Calculated properties

DFT (r2SCAN) run on tetragonal Sr2Hg in P4/mmm finished: density = 5.33 g/cm³, energy above competing phases = 19 meV/atom, cohesive energy = 1.75 eV/atom, states at Fermi level = 0.71 per eV per atom
r2SCAN+rVV10 run on Li2Zn2In3P5 in I-4m2 finished: formation energy = -0.5 eV/atom
r2SCAN, from the Fermi surface run on trigonal Zr3AsSe3 in P3m1 finished: mean plasma frequency = 1.88 eV
DFT (r2SCAN) run on orthorhombic CaMg4Pd in Cmcm finished: width of the hyperbolic range of photon energy = 0.00 eV, chroma C* = 4, lightness L* = 92, redness a* = 1, yellowness b* = 4, least plasma energy over polarisations = 5.07 eV
r2SCAN+D4 run on tetragonal Cd2OF2 in I-42d finished: magnetic moment = 0.0 μB/atom
hybrid DFT (HSE06) run on RbAu in Cmcm finished: calculated least direct gap = 0.29 eV
r2SCAN+rVV10 run on orthorhombic Ag3SbSe4 in Pmn21 finished: density = 6.06 g/cm³, energy above competing phases = 46 meV/atom, cohesive energy = 3.01 eV/atom
DFT (r2SCAN) run on cubic TmTl6 in Fm-3m finished: density = 11.21 g/cm³, energy above competing phases = 63 meV/atom, states at Fermi level = 0.62 per eV per atom